Simulation summary

Crystal, Case, Method, Remark, Result
Cl solute at the fcc Cu Σ5 (001) twist grain boundary, one solute atom per 0.64 nm², r²SCAN, not checked against measurements, E(solute at its as-cleaved free-surface site) − E(solute on a substitutional site in bulk Cu) -3.64 eV
interfacial Cl in the Cu(111)/TaN(111) coincidence cell (rocksalt TaN terminated by Ta), "one solute atom per 0.72 nm², matched at 13:9 surface cells, rotated by 13.9°, TaN strained by -2.3% and -2.3%", r²SCAN, "not checked against measurements; an idealized interface, with no sites tried inside the TaN; the partner has distorted; the conductor would break within itself first", "surface segregation energy, substitutional solute in bulk Cu to the TaN fracture surface, negative if bound -5.52 eV"